Compound  Space group  System  Theory  Remark  Result
pristine (0001) facet of Co  -  ordered monolayer of the alcohol C4H10O (R-OH → RO* + ½ H2, R = butyl), areal density 4.76 nm⁻², 1-molecule supercell  r2SCAN+rVV10 on rev-vdW-DF2 geometries  not checked against measurements  energy of reaction per attached molecule starting from the unfunctionalised substrate and the gas (negative if downhill) -1.08 eV; surface work function prior to functionalisation 5.11 eV
beta-silicon nitride  No. 176  Ge(Si)-P(Si) associate, charge +1, atom: N with 1 P at 1.64 Å, 1 Si at 1.77 Å and 1 Ge at 1.88 Å, 1.6 Å from the defect  HSE06 ΔSCF on r2SCAN geometries  such values missed their lab check  N 1s core-level shift relative to the same site in the perfect crystal 1.34 eV; N 1s XPS chemical shift vs. the mean of all nitrogen sites in the defect-free crystal 1.44 eV
amorphous In-Ga-Zn-O (In:Ga:Zn = 2:3:1)  -  O atom (of a hydroxyl; neighbours Ga at 1.90 Å (which has 4 O), Ga at 1.98 Å (3 O); H at 1.003 Å; 1.0 Å from the defect) at interstitial H (charge -1; as a hydroxyl; nearest metals Ga at 2.5 Å, Ga at 2.7 Å, In at 2.8 Å, In at 3.0 Å and Ga at 3.2 Å)  LAK on r2SCAN geometries  such values missed their lab check; a learned potential made the glass; it may ionize in a larger cell; metals trap two of the electrons, and in HSE06 such forms are almost never as stable as charge +1; the sign means little, as η is near 1  ¹⁷O quadrupole coupling constant (C_Q) -5.25 MHz; asymmetry ηQ of the quadrupole coupling tensor 0.99
reduced-density amorphous InGaZnO4 (ρ = 5.53 g cm⁻³)  -  In atom (neighbours O at 2.06, 2.19, 2.27 and 2.30 Å; nearest metal In at 3.19 Å; 2.27 Å from the defect) with the most spin in its sphere at an O vacancy (charge +1; the missing O was bonded to 1 In, 1 Ga and 1 Zn; nearest metals In at 2.3 Å, Zn at 2.3 Å, Ga at 2.6 Å, Zn at 3.2 Å and Zn at 3.4 Å)  HSE06 on r2SCAN geometries  a learned potential made the glass; it may ionize in a larger cell  spin-up minus spin-down s-electron count in the atomic PAW sphere 0.199 electrons; spin-up minus spin-down p occupancy of the atom's PAW sphere 0.080 electrons; on-site d spin population (PAW sphere) -0.001 electrons
initially bare NiSi(010) surface (Pnma, shortest axis b) at an adsorbed F coverage of 14.2 nm⁻²  -  removal of one surface atom as Ni(g), surface unit cell of 1.13 nm²  rev-vdW-DF2//r2SCAN+rVV10  not checked against measurements; a rebuilt layer, which a real surface needn't reach; an upper bound; the starting surface has a lower form  minimum removal energy over the sites sampled, any ligands coming from the surface 4.86 eV
clean (0001) surface of ruthenium  -  iodoethane adsorbed, 1.01 nm² surface unit cell  transition-state theory on optB88-vdW//r2SCAN+rVV10  not checked against measurements  Arrhenius parameter Ea of molecular desorption at 250 °C 1.29 eV; 150 °C rate constant for desorption as the intact molecule, as log10(k/s⁻¹) 0.9; 250 °C rate constant for desorption as the intact molecule, as log10(k/s⁻¹) 3.9; 350 °C rate constant for desorption as the intact molecule, as log10(k/s⁻¹) 5.9; 450 °C rate constant for desorption as the intact molecule, as log10(k/s⁻¹) 7.3
elementary step CH2CH* + * → C2H2* + H* on tetragonal WSi2(112) with Si termination  -  -  harmonic transition-state theory on RPBE//rev-vdW-DF2  -  log10 of the forward rate coefficient in s⁻¹ at 200 °C -2.7; log10 of the forward rate coefficient in s⁻¹ at 300 °C 0.0; log10 of the forward rate coefficient in s⁻¹ at 400 °C 1.9; log10 of the reverse reaction rate per site in s⁻¹ at unit coverages and 300 °C 0.0
an isolated pair of neutral Li and Co atoms  -  lowest electronic state found, the interaction energy over the bare nuclei's repulsion  scalar-relativistic r2SCAN  not checked against measurements; r2SCAN's free Co atom has a configuration that isn't the lowest in CCSD(T)  screening function at an interatomic distance of 0.5 Å 0.0767; screening function at an interatomic distance of 0.6 Å 0.0528; screening function at an interatomic distance of 0.7 Å 0.0357; screening function at an interatomic distance of 0.8 Å 0.0237; screening function at an interatomic distance of 0.9 Å 0.0158; screening function at an interatomic distance of 1 Å 0.0105
gaseous MoO(OMe)2  -  name: dimethoxooxomolybdenum  ωB97M-V//ωB97X-D3(BJ)  a ground state's spin is unsure  singlet–triplet electronic energy gap (ET − ES) 0.09 eV
the second intermediate in the aqueous cleavage of the Ge-O bond of Ge(OH)3-OGe(OH)3 (a cluster model of GeO2) by H2SO4  -  3 further explicit waters, etchant at 1 mol/L, its parts already together, associative path; at this point: adduct  B3LYP-D4/C-PCM  -  d(Ge–O) for the bond to the leaving group 1.961 Å
CO2 at the mono-H-terminated Si(110) surface, one H per topmost Si  -  associative (non-dissociative) adsorption at 0.80 nm⁻²  HSE06-D3//r2SCAN+rVV10  not checked against measurements  energy of adsorption, negative when adsorption is favorable -0.15 eV
the aqueous cleavage of the Si-O bond of Si(SiH3)3-OH (a cluster model of silicon) by HF2⁻  -  3 further explicit waters, etchant at 1 mol/L, associative path  ωB97M-V/SMD//B3LYP-D4  this method missed its lab check  effective activation Gibbs energy at 25 °C (maximum rise above the lowest preceding minimum, reactants included) 52.9 kJ mol⁻¹; log10(k_Eyring/s⁻¹) per bond at 25 °C with 1 mol/L etchant 3.5; log_10 of the per-bond second-order Eyring rate constant (M⁻¹ s⁻¹) at 25 °C in the dilute limit 3.5
MgO (rock salt)  -  I4/mmm film in (001) orientation, strained +2% along both in-plane directions, a ≤ b in the pseudocubic basis  PBEsol on r2SCAN+rVV10 geometries  not checked against measurements  average a-axis dynamical effective charge of magnesium 1.98 e; ⟨Z*bb⟩ of Mg 1.98 e; average Born effective charge of Mg along the c axis 1.95 e; average a-axis dynamical effective charge of oxygen -1.98 e; ⟨Z*bb⟩ of O -1.98 e; average Born effective charge of O along the c axis -1.95 e
fluorinated alpha-Al2O3(0001), 15.3 F/nm²  -  ligand transfer F* + SiCl3(CH3) → Cl* + SiFCl2(CH3), which hands Cl to a top Al atom (originally bonded to 3 O and 3 F), surface unit cell of 1.37 nm²  ωB97M-V//r2SCAN+rVV10  not checked against measurements  adsorption energy E_ads prior to reaction, with negative values for exothermic adsorption -0.36 eV; E_rxn for the most stable form of the surface found, isolated reactants to isolated products 0.57 eV
indium zinc oxide (amorphous, 1 In per 3 Zn)  -  In atom (bonded to 5 O at 2.08 to 2.33 Å), defect-free, melt-quenched sample 3  HSE06 on r2SCAN geometries  such values missed their lab check, which had only other elements; a learned potential made the glass  indium-115 quadrupolar coupling C_Q -288 MHz
4H-SiC with SiO2 films on its polar faces  -  Si atom (bonded to 3 O at 1.61 to 1.64 Å and 1 C at 1.90 Å; 2.4 Å from the defect's centre; 1.2 Å into the amorphous SiO2 from the interface at the C face (000-1) of 4H-SiC) at interstitial C (charge -1; spin moment 1 μB; 1.8 Å into the amorphous SiO2 from the interface at the C face (000-1) of 4H-SiC) in a stack  PBEsol ΔSCF on HSE06 geometries  atoms' shifts narrowly missed their lab check; one small model of the interface; the mean of any spin-split line; the frozen core made Si's shifts 12% too large in test molecules; includes this model's interface dipole  Si 2p CLS vs. the mean BE inside defect-free 4H-SiC 0.65 eV
near-interface O vacancy in a-Al2O3/β-Ga2O3(-201)  -  6.0 Å into the β-Ga2O3 from interface 1, total charge 0, reaction: the O vacancy + H2 → 2 H on its cations  HSE06 + transition-state theory with a kT/h prefactor  one path at one site in one model; the H2 is bound to the site; not checked against measurements  log10 of the ZPE-corrected reverse rate constant in s⁻¹ at 125 °C -10.1; log10 of the ZPE-corrected reverse rate constant in s⁻¹ at 400 °C -0.5
perovskite-type ScRh3B  -  r2SCAN-optimized geometry  HSE06 + Boltzmann transport with a constant mean free path  the same calculation in r2SCAN missed its lab check  ordinary Hall coefficient for ωcτ ≪ 1 at 295 K (RH < 0 for electrons) 0.769 ×10⁻¹⁰ m³/C
Ca/Ge co-substituted wurtzite AlN with cation-site fractions of 25% Ca and 25% Ge  -  zero stress, one Al24Ca12Ge12N48 special quasirandom structure (SQS)  r2SCAN+rVV10  this method missed its lab check  ε∞ perpendicular to c 4.94; ε∞ (E ∥ c) 5.03
platinum dialuminide  No. 225  (221) surface, outer planes as cut: Al2/Pt/Al2/Pt at depths of 0.0/0.5/1.0/1.5 Å  rev-vdW-DF2  not checked against measurements; the surface reconstructs far from this termination  work function φ 4.3 eV
zinc blende AlN with Be on 8.33% of the cation sites and O on 8.33% of the anion sites  -  stress-free, one quasi-random Al44Be4N44O4 cell  r2SCAN meta-GGA  not checked against measurements  a-axis lattice constant 4.342 Å
Cl substituting for Al at the coincidence interface of Al-terminated θ-CuAl2(001) with Ti(0001)  -  interfacial solute density of one atom per 1.08 nm², 3:15 surface cells in coincidence at 15°, titanium layer strained by 0.1% and -3.6%  r2SCAN meta-GGA  not checked against measurements; an idealized interface, with no sites tried inside the Ti; the partner has distorted; the host has moments that may be an artifact; the interface was relaxed in a higher electronic state  min E_seg vs. substitutional solute in bulk CuAl2 (E_seg < 0: segregation favored) -1.50 eV
Si2ON2  Cmc21  Ce on Si's site  r2SCAN with HSE06 band edges  less sure for a partly filled d or f shell; a charge may not be stable; the host's gap may be too narrow; not checked against measurements  (-2/-1) thermodynamic transition level above the valence band edge 6.14 eV; (-2/-1) thermodynamic transition level below the conduction band edge 0.47 eV
amorphous HfO2 with 6.7 OH per nm²  -  reaction Ru(tmm)(CO)3 → Ru(tmm)(CO)2* + CO (Ru(tmm)(CO)3 = tricarbonyl(trimethylenemethane)ruthenium) at a full inhibitor layer of butylphosphonic acid (bound by BuPO3H2 + OH* → PC4H10O3* + H2O; 3.3 per nm²), 1.19 nm² cell, gas at 10 Pa  transition-state theory on rev-vdW-DF2//r2SCAN+rVV10  not checked against measurements; a higher saddle may lie on the way; an unconfirmed saddle; an upper limit; assumes that the by-product leaves freely; one patch of a glass that a learned potential made; the final products' energy is unknown; with estimated vibrations  log10 of the site-normalised net rate (s⁻¹) at 150 °C, parallel reactions not considered -35.0; log10 of the site-normalised net rate (s⁻¹) at 250 °C, parallel reactions not considered -28.5; log10 of the site-normalised net rate (s⁻¹) at 350 °C, parallel reactions not considered -24.0
a free-standing (110) film of 8 cation layers cut from cubic (fluorite, Fm-3m) CeO2  -  with 2 × (O replaced by 2 F) on each face per 42 Å² cell  r2SCAN on r2SCAN+rVV10 geometries  not checked against measurements  surface energy (mean of both faces, relative to the crystal and free HF and H2O at 0 K) -0.3 J/m^2; energy relative to the bulk cubic (fluorite, Fm-3m) phase and free HF and H2O at 0 K -106.6 meV per cation; ΔE_rxn per O exchanged for 2 F (clean-slab reference, HF consumed, H2O formed, negative if favored) -2.008 eV; absolute electrostatic potential energy difference between the vacuum regions on either side of the slab 0.00 eV
ordered Hf0.5Zr0.5O2  No. 4  C(i), alloy with ordered site occupancies  HSE06 hybrid DFT  a lower state may be missing; this method missed its lab check  q_max (stable charge states) 4 e; lowest thermodynamically stable charge state -2 e
In2O3 with an amorphous structure  -  O atom (bonded to 4 In; 2.63 Å from the defect) at interstitial H (charge -1; as a hydroxyl; nearest metals In at 2.6 Å, In at 2.7 Å, In at 2.8 Å, In at 2.9 Å and In at 3.0 Å)  HSE06 on r2SCAN geometries  such values missed their lab check; a learned potential made the glass; metals trap two of the electrons, and in HSE06 such forms are almost never as stable as charge +1; includes a lasting rearrangement of the glass  ¹⁷O quadrupole coupling constant (C_Q) -2.73 MHz
splitting of chemisorbed Al(CH3)2ClF into adsorbed Al(CH3)2Cl and a fluorine adatom on Al-terminated Al3Ti(110)  -  -  r2SCAN+rVV10//rev-vdW-DF2  the same calculation in rev-vdW-DF2 missed its lab check  barrier height from the adsorbed reactant to the transition state 1.19 eV
amorphous Ga2O3  -  O atom (bonded to 3 Ga; 3.08 Å from the defect) (the 3rd highest in coupling of 3 such) at an O vacancy (charge 0; the missing O was bonded to 3 Ga; nearest metals Ga at 1.3 Å, Ga at 1.8 Å, Ga at 1.9 Å, Ga at 3.2 Å and Ga at 3.4 Å)  HSE06 on r2SCAN geometries  such values missed their lab check; a learned potential made the glass; includes a lasting rearrangement of the glass  ¹⁷O quadrupole coupling constant (C_Q) 5.37 MHz
isolated Si⁰–Hg⁰ atom pair  -  lowest electronic state found, positive when Hg carries the partial positive charge  scalar-relativistic r2SCAN  -  dipole moment function μ(R) at R = 1.2 Å 0.12 D; dipole moment function μ(R) at R = 1.3 Å 0.43 D; dipole moment function μ(R) at R = 1.4 Å 0.68 D; dipole moment function μ(R) at R = 1.5 Å 0.91 D; dipole moment function μ(R) at R = 1.6 Å 1.11 D; dipole moment function μ(R) at R = 1.8 Å 1.44 D
one Pt atom filling a single Ir vacancy 4.4 Å beneath the Al/Ir-terminated (110) facet of IrAl  -  -  r2SCAN+rVV10 on rescaled rev-vdW-DF2 geometries  the same calculation in rev-vdW-DF2 missed its lab check on pure metals  reaction energy ΔE for host + Pt(s) → Pt-substituted host + Ir(s) 0.30 eV
gaseous SnMe2(OH)  -  name: hydroxodimethyltin  binary-encounter-Bethe (BEB) theory on Hartree-Fock orbitals with an ωB97M-V threshold  not checked against measurements  σ_max (total electron-impact ionization) 11.6 Å²; energy of the electron-impact ionisation cross-section maximum 71 eV